## tetragonal Ca2MgPd3Sb4 (space group P-4m2), neutral calcium interstitial, 30-atom cell
r2SCAN results
density of states within about 0.4 eV of the Fermi level: 0.305 states/eV per atom

## SrRh4Si3 (space group P4/mmm), neutral Sr interstitial, 32-atom cell
r2SCAN results
density of states within about 0.4 eV of the Fermi level: 0.395 states/eV per atom

## cubic Nb6FeRh (space group Pm-3), platinum atom occupying a rhodium lattice site, 1 in 4
HSE06 results
remark: doubtful: the average over energy may be far from the value at the Fermi level itself, and can even change the other way
density of states within about 0.4 eV of the Fermi level: 0.483 states/eV per atom

## triclinic Ti4Mo (space group P-1)
MS-B86bl results
density of states within about 0.4 eV of the Fermi level: 1.359 states/eV per atom

## Mg12RhIn3 (space group P4/mmm), neutral H interstitial, 32-atom cell
PBEsol results
density of states within about 0.4 eV of the Fermi level: 0.417 states/eV per atom

## rhombohedral Y8C3NS4 (space group R-3m), neutral missing carbon atom, 32-atom cell
r2SCAN results
density of states within about 0.4 eV of the Fermi level: 0.248 states/eV per atom

## trigonal B3N2As (space group P3m1)
AM05 results
density of states within about 0.4 eV of the Fermi level: 0.086 states/eV per atom

## tetragonal LaRhGa (space group P4/nmm), neutral missing lanthanum atom, 24-atom cell
HSE06 results
density of states within about 0.4 eV of the Fermi level: 0.523 states/eV per atom